Simulation summary

When Ba3Sn2PbO9 (space group P-3m1) is calculated with GGA-PBEsol, the θD from elastic constants is 451.9 K. We ran GGA-PBEsol on ZrSbSe (space group Immm) and found that its ΔEf is -0.98 eV/atom.